First-principles data

With SevenNet-l3i5 (machine-learned potential), we obtain for the strontium lead oxide Sr4PbO5 (I4) a formation energy of -2.4 eV/atom.
Calculations on the Ru-Pt compound RuPt (P4/nmm) with HSE12 yield a near-Fermi-level density of states (DOS, window half-width ≈ 0.2 eV) of 0.514 states/eV per atom and a mean magnitude of the group velocity on the Fermi surface of 8.460 10⁵ m/s.
With MACE-MPA-0+D3(BJ) (machine-learned potential), we obtain for the lanthanum silver telluride LaAgTe2 (P2_12_12_1) a Debye temperature from elastic constants of 177.9 K.
Calculations on the In-Pb compound InPb (P4/mmm) with r2SCAN yield a calculated density of 9.255 g/cm³, an average nearest-neighbor distance ⟨d_NN⟩ of 3.425 Å, an a-axis length of 3.485 Å, a c-axis lattice parameter of 4.756 Å and an average nearest-neighbor distance at the 12-coordinate Pb site of 3.445 Å.